Simulation summary

crystal	space group	case	method	remark	result
CsCuC2	P4/mmm	-	r²SCAN	doubtful	harmonic mean of the directional hole effective masses 0.952 m_e
SrCu$_2$SiS$_4$	I$\bar{4}$2m	-	MACE-MPA-0 (machine-learned potential)	doubtful: it relaxed to a cell whose proportions differ from the given one's by over 8%	K$_0$ 54 GPa
ScSiTe$_3$	P$\bar{3}$1m	-	PET-OMAD-S+D3(BJ) (machine-learned potential)	-	cell volume per atom 27.1 Å³/atom
IrSeF	P3m1	-	r²SCAN+D3(BJ)	-	cell volume per atom 16.5 Å³/atom
MoCoNi$_2$Si$_5$	Imm2	-1% (100) biaxial strain	GGA-PBEsol	-	cell volume per atom 13.1 Å³/atom
BeAg2GeS4	I-4	-	SOGGA	-	cell volume per atom 18.9 Å³/atom
PrAuAl$_3$	I4mm	-	GGA-PBEsol	-	cell volume per atom 19.9 Å³/atom
RbGeBiI$_6$	P312	-	r²SCAN	-	cell volume per atom 47.7 Å³/atom
ordered SnS$_{1.5}$Se$_{0.5}$	P$\bar{1}$	-3.6% (001) biaxial strain	PBEsol0	-	calculated band gap 1.77 eV
CuVO3	Im-3	+1.6% biaxial strain in the (111) plane, other dimensions held	r²SCAN	-	calculated band gap 0.00 eV
Cs$_3$FeS$_4$	I4/mmm	-	SCAN+rVV10	not the ground state	net magnetic moment μ 0.62 μB/atom
Zr$_2$Ir$_2$SnAl	P$\bar{6}$m2	-	AM05	-	cell volume per atom 17.3 Å³/atom
HfNiGa	P$\bar{6}$2m	-	r²SCAN	-	cell volume per atom 15.1 Å³/atom
CsLiOsO$_4$	I$\bar{4}$	-	HSE	-	calculated band gap 2.16 eV
MgGaF$_5$	C2/c	-	vdW-DF	-	calculated minimum direct band gap 5.406 eV
Ru$_6$In$_5$Sn	Cmmm	+1% (001) biaxial strain	r²SCAN	-	maximum distance from Sn to its first-shell neighbors 2.760 Å; strain perpendicular to the (001) plane -0.997 %